[vdW-DF-cx] Ir8Rh, (100) film, about 8 Å thick ({110} on the underlying cubic axes), with Ni for the outermost Ir: net magnetic moment = 0.17 μB/atom
[r²SCAN+rVV10] Yb3Co (space group Pnma), (100) surface, 3.6 Å film: net magnetic moment = 0.35 μB/atom
[GGA-PBEsol] FeSc2C2 (space group C2/m, monoclinic), (0 0 1) surface, 10.8 Å slab: net magnetic moment = 0.13 μB/atom
[GGA-PBEsol] CuUSb2 (space group P4/nmm, tetragonal), (1 0 1) surface, 7.8 Å slab: net magnetic moment = 0.61 μB/atom
[GGA-PBEsol] Co3Si (space group Cmcm, orthorhombic), (0 0 1) surface, 10.9 Å slab: net magnetic moment = 0.74 μB/atom
[r²SCAN] CoIr2Ru3 (space group P-3m1, trigonal), (10-10) surface, 6.9 Å slab: net magnetic moment = 0.47 μB/atom
[TM] MnTi2Te6 (space group C2/m, monoclinic), atomically thin sheet, 1 layer thick: net magnetic moment = 0.33 μB/atom
[LDA] Cu2NiMn (space group I4/mmm, tetragonal), (1 0 0) surface, 7.0 Å slab: net magnetic moment = 1.06 μB/atom